According to PBEsol, the Al4Pd5Mg (110) surface (#123) (8.6 Å film) has a vacuum work function of 4.63 eV.
According to HSE06, a Sb_{In} center in delafossite InAgO2 (#166) (14.3% Sb) has a calculated maximum bandgap in the neighbourhood of the Fermi energy of 0.896 eV and a calculated HOMO-LUMO energy gap ΔE_HL of 0.896 eV. As measured, undoped InAgO2 (α, delafossite, R-3m) has a band gap of 1.9 eV.
At the SevenNet-l3i5 (machine-learned potential) level, Al7Cu2Co5 (#123) shows a bulk elastic modulus of 161 GPa.
At the HSE06 level, a neutral Sb interstitial in Ti5In2Sb (I4/mmm) (32-atom cell) shows an average DOS within approximately ±0.4 eV of the Fermi level of 0.515 states/eV per atom.